Calculated properties

* P3121 Te(10-10) on I-42d AgAlSe2(101): r2SCAN+rVV10 separation work 0.416 J m⁻², shortest distance across the interface 2.78 Å, dipole potential step across the interface -0.513 eV